When surface oxygen on a monolayer Mo film on W(110) after 3 × 10⁻⁶ Torr·s of O2 at 300 K is calculated with PET-MAD (a learned potential), the adsorption energy of the last O atoms added is -4.26 eV and the average O adsorption energy is -4.83 eV.